{"formula": "orthorhombic NbRuB", "sg": "Pmma, No. 51", "xc": "r2SCAN meta-GGA", "lightness in the CIE L*a*b* color space": 80, "a* (CIELAB colour)": 1, "b* value": 0.00, "CIELAB chroma": 1}
{"formula": "orthorhombic MoRh₆Zn₅", "sg": "Cmmm, No. 65", "xc": "r2SCAN meta-GGA", "V/N [Å^3/atom]": 13.6}
{"formula": "trigonal BaGaGeH", "sg": "P3m1, No. 156", "xc": "r2SCAN shifted to the HSE06 gap", "calculated E_onset − Eg [eV]": 0.03, "direct absorption edge (α = 10 μm⁻¹) [eV]": 1.48, "direct absorption coefficient at 589 nm [per μm]": 23, "ideal solar cell efficiency for a 0.5 μm thick absorber with direct absorption only [%]": 27.6}
{"formula": "CrCoP2", "sg": "Pmc21", "xc": "r2SCAN meta-GGA", "shear elastic modulus [GPa]": 121, "E-modulus [GPa]": 290, "Poisson's ratio ν": 0.20, "volumetric mass density [g cm⁻³]": 5.99, "bulk modulus [GPa]": 160, "elastic anisotropy (universal index)": 0.27}
{"formula": "Sc5Cu4In", "sg": "P4/mmm", "xc": "r2SCAN meta-GGA", "imaginary part of the interband dielectric function at 3 eV": 9.8, "imaginary part of the interband dielectric function at 5 eV": 8.6}
{"formula": "Cs4SnS4", "sg": "P42/nmc", "xc": "r2SCAN+rVV10", "calculated minimum direct energy gap [eV]": 2.86, "calculated fundamental gap including spin–orbit effects [eV]": 2.83}
{"formula": "tetragonal TiMnRuGe", "sg": "I4̄m2, No. 119", "xc": "r2SCAN meta-GGA", "slope of ln(magnetic moment) vs. ln(volume)": 1.16, "bulk modulus [GPa]": 168}
{"formula": "rhombohedral Y₃Ni₇Si₂", "sg": "R3̄m, No. 166", "xc": "r2SCAN meta-GGA", "single-crystal elastic constant C11 [GPa]": 215, "single-crystal elastic constant C12 [GPa]": 100, "single-crystal elastic constant C13 [GPa]": 95.4, "single-crystal elastic constant C33 [GPa]": 255, "single-crystal elastic constant C44 [GPa]": 65.1, "single-crystal elastic constant C14 [GPa]": 13.9}